Calculated properties

Pb2ZrTiO6 in R3m, rhombohedral, ruthenium atom occupying a zirconium lattice site (Ru_{Zr}); r2SCAN; net atomic charge of Ru from Bader analysis, defect charge state -2: 1.25 e; net atomic charge of Ru from Bader analysis, defect charge state -4: 0.66 e